First-principles data

Li3(TeO3)(OH) (P21/m) | DFT-HSE06 | calculated electronic band gap: 5.0 eV